Computed values

a collision-limit estimate on PBE0-D3(BJ) predicts that the gas-phase reaction BMe2(SH) → BMe2 + SH (remark: not checked against measurements) has a log10 of an upper bound on the high-pressure rate constant in s⁻¹ (200 °C) of -31.3, a log10 of an upper bound on the high-pressure rate constant in s⁻¹ (300 °C) of -22.6 and a log10 of an upper bound on the high-pressure rate constant in s⁻¹ (400 °C) of -16.5.

rev-vdW-DF2 predicts that the reaction CCCO* → C2* + CO* on Rh(211) (remark: not checked against measurements) has a reaction energy (each species adsorbed separately) of -0.76 eV.

rev-vdW-DF2 gives the dissociation of adsorbed Al(CH3CH(CH2)CH3)(Cp) into adsorbed Al(Cp) and CH3CH(CH2)CH3 fragments on the Al/Ir-terminated IrAl(110) surface (remark: this method puts whole depositions too far uphill) a reaction energy (each species adsorbed separately) of 0.34 eV.

r2SCAN+rVV10 predicts that the reaction Hf-N + NH3 → Hf-NH2 + H-N of one molecule with one Hf-N bond in glassy Hf2Si2O5N2 (one representative 2.38 Å Hf–N bond, first shell of attacked Hf: 4 O + 2 N, of leaving N: 2 Si + 2 Hf at 94°, 96° and 141° from the bond, values at the reaction saddle point) (remark: a learned potential made the glass; other bonds change too; the highest of 2 saddles) has a Bader charge of the attacked Hf of 2.61 e, a Bader charge of the leaving N of -1.96 e, a Bader charge of the molecule's N of -1.44 e and a Bader charge of the transferred H of 0.38 e.